isolated W adatom at the B-type step (triangular microfacet) on Pd(111)
functional: r2SCAN+rVV10
remark: this method missed its lab check on metal adatoms; the adatom is metastable, as it's lower once it enters or rearranges the surface; the slab's magnetism may be an artefact
atomic adsorption energy at the ascending step edge, relative to the free atom (negative if bound): -6.833 eV

Ag adatom at a close-packed Ni(100) step
functional: RPBE
remark: the same calculation in r2SCAN+rVV10 missed its lab check on metal adatoms
atomic adsorption energy at the ascending step edge, relative to the free atom (negative if bound): -2.375 eV

a single Mg adatom at a close-packed step of Rh(100)
functional: DFT (PBEsol)
remark: the same calculation in r2SCAN+rVV10 missed its lab check on metal adatoms
atomic adsorption energy at the ascending step edge, relative to the free atom (negative if bound): -3.615 eV

Bi monomer at an A step (square microfacet) on Os(0001)
functional: DFT (PBEsol)
remark: the same calculation in r2SCAN+rVV10 missed its lab check on metal adatoms
atomic adsorption energy at the ascending step edge, relative to the free atom (negative if bound): -5.620 eV

a single Mg adatom at an A step (with a square microfacet) of Mg(0001)
functional: RPBE
remark: the same calculation in r2SCAN+rVV10 missed its lab check on metal adatoms
atomic adsorption energy at the ascending step edge, relative to the free atom (negative if bound): -1.162 eV

Pt monomer at an A step (square microfacet) on Al(111)
functional: DFT (PBEsol)
remark: the same calculation in r2SCAN+rVV10 missed its lab check on metal adatoms; the adatom is metastable, as it's lower once it enters or rearranges the surface
atomic adsorption energy at the ascending step edge, relative to the free atom (negative if bound): -7.944 eV

Rh monomer at an A step (square microfacet) on Pt(111)
functional: DFT (PBEsol)
remark: the same calculation in r2SCAN+rVV10 missed its lab check on metal adatoms; functionals disagree on its spin
atomic adsorption energy at the ascending step edge, relative to the free atom (negative if bound): -5.927 eV

Ag monomer at an A step (square microfacet) on Cu(111)
functional: RPBE
remark: the same calculation in r2SCAN+rVV10 missed its lab check on metal adatoms
atomic adsorption energy at the ascending step edge, relative to the free atom (negative if bound): -2.144 eV

Pd adatom at a close-packed Mo(110) step
functional: RPBE
remark: the same calculation in r2SCAN+rVV10 missed its lab check on metal adatoms
atomic adsorption energy at the ascending step edge, relative to the free atom (negative if bound): -4.001 eV

a single Bi adatom at a close-packed step of Ag(100)
functional: RPBE
remark: the same calculation in r2SCAN+rVV10 missed its lab check on metal adatoms
atomic adsorption energy at the ascending step edge, relative to the free atom (negative if bound): -2.374 eV

a single Ag adatom at an A step (with a square microfacet) of Au(111)
functional: DFT (PBEsol)
remark: the same calculation in r2SCAN+rVV10 missed its lab check on metal adatoms
atomic adsorption energy at the ascending step edge, relative to the free atom (negative if bound): -3.041 eV